First-principles data

PET-OMat-S+D3(BJ) (machine-learned potential) run on In4Se3S (#6), neutral In self-interstitial, 32-atom cell, from the pure elements finished: E_form = 1.31 eV
TM run on Al2PAs (#29), neutral Al antisite on the As site, 32-atom cell, from the pure elements (remark: doubtful: it includes the strain energy of another functional's geometry) finished: E_form = 2.45 eV
MACE-MPA-0 (machine-learned potential) run on V2Mo2Al3 (#166), neutral vanadium vacancy, 28-atom cell, from the pure elements finished: E_form = 1.89 eV
PET-OMat-S (machine-learned potential) run on IrAsTe (#14), neutral As antisite on the Te site, 24-atom cell, from the pure elements finished: E_form = 0.17 eV
GGA-PBEsol run on Cs2SnBr4I2 (#139), neutral Sn vacancy, 36-atom cell, from the pure elements finished: E_form = 3.23 eV
optB88-vdW run on Sc6PtSe2 (#189), neutral Pt antisite on the Sc site (4-fold site), 27-atom cell, from the pure elements (remark: doubtful: it includes the strain energy of another functional's geometry) finished: E_form = -1.00 eV
HSE06 run on Hf2Zn3In (Fmmm), neutral Hf vacancy (next to 2 Hf, 2 In and 10 Zn), 36-atom cell, from the pure elements (remark: doubtful: it includes the strain energy of another functional's geometry) finished: E_form = 2.33 eV
SOGGA run on Ga5AlAs6 (P31m), neutral As vacancy (site 1 of 3), 36-atom cell, from the pure elements (remark: doubtful: it includes the strain energy of another functional's geometry) finished: E_form = 3.23 eV
HSE06 run on Ba3Sr3AgZn2 (#157), neutral Sr vacancy, 27-atom cell, from the pure elements (remark: doubtful: it includes the strain energy of another functional's geometry) finished: E_form = 0.48 eV
r2SCAN+SOC run on MgGa2Al2 (#139), neutral Al antisite on the Mg site, 45-atom cell, from the pure elements (remark: doubtful: it includes the strain energy of another functional's geometry) finished: E_form = 1.14 eV
HSE06 run on Nb5WCN5 (#8), neutral N vacancy (site 2 of 5), 36-atom cell, from the pure elements (remark: doubtful: it includes the strain energy of another functional's geometry) finished: E_form = 3.05 eV
r2SCAN+SOC run on Sc4Ir2In (#166), neutral Sc vacancy (10-fold site), 49-atom cell, from the pure elements finished: E_form = 2.20 eV
GGA-PBEsol run on Y10Sn3As3 (#189), neutral Sn vacancy, 32-atom cell, from the pure elements finished: E_form = 3.40 eV
rVV10 run on TaW3S3Se5 (#8), neutral Ta self-interstitial, 24-atom cell, from the pure elements (remark: doubtful: the cells may differ in a second way, such as a distortion that only some of them made, so their differences needn't come from the stated change) finished: E_form = 1.95 eV
optPBE-vdW run on Ca2NiAgC (#123), neutral C antisite on the Ni site, 30-atom cell, from the pure elements (remark: doubtful: it includes the strain energy of another functional's geometry) finished: E_form = 0.34 eV
vdW-DF2 run on RuIrO4 (I41md), neutral H interstitial, 24-atom cell, from the pure elements (remark: doubtful: it includes the strain energy of another functional's geometry) finished: E_form = 0.60 eV
r²SCAN run on SrNi6P2 (#123), neutral P vacancy, 36-atom cell, from the pure elements finished: E_form = 2.81 eV
r2SCAN+SOC run on SrAuZnGa2 (I-4m2), neutral H interstitial, 25-atom cell, from the pure elements (remark: doubtful: it includes the strain energy of another functional's geometry) finished: E_form = 0.12 eV
GGA-PBEsol run on Sr2Au6Ge3 (P31m), neutral Sr vacancy, 33-atom cell, from the pure elements (remark: doubtful) finished: E_form = 3.43 eV
r²SCAN run on Zn8SeTe7 (#8), neutral F interstitial, 32-atom cell, from the pure elements finished: E_form = -1.84 eV
PET-OMAD-S (machine-learned potential) run on Pb8S5Se3 (P-1), neutral Se-on-Pb antisite (site 4 of 4), 32-atom cell, from the pure elements finished: E_form = 2.19 eV
LDA run on Y2ZnIn (Fm-3m), neutral H interstitial, 32-atom cell, from the pure elements (remark: doubtful: it includes the strain energy of another functional's geometry) finished: E_form = -0.38 eV
rev-vdW-DF2 run on Ti2Cl3Br3 (#189), neutral Ti vacancy, 24-atom cell, from the pure elements finished: E_form = 2.53 eV
r2SCAN+rVV10 run on Ge2Sb4STe7 (#8), neutral Sb vacancy (site 1 of 4), 42-atom cell, from the pure elements (remark: doubtful: it includes the strain energy of another functional's geometry) finished: E_form = 1.40 eV